Computed values

GaN(0001) carrying 0.75 F per outermost Ga atom, with 5.7 N/nm² each replaced by 3 F, surface area of 1.05 nm² per cell / r2SCAN+rVV10 (remark: a rebuilt layer, which a real surface needn't reach; from a provisional projection; the polar slab has an unscreened field) / bond-averaged F–Ga ICOHP for added F with 2-fold Ga coordination and at least one bonded Ga more than 0.6 Å above it -4.53 eV / mean ICOBI per F–Ga bond for added F coordinated to 2 Ga and lying more than 0.6 Å below at least one of them 0.39